compound  space group  case  functional  density of states N(E) averaged over approximately EF ± 0.4 eV [states/eV per atom]
Zr6MoAg  C2/m, monoclinic  tungsten incorporated on the molybdenum sublattice (W_Mo), 1 in 4  MS1  1.054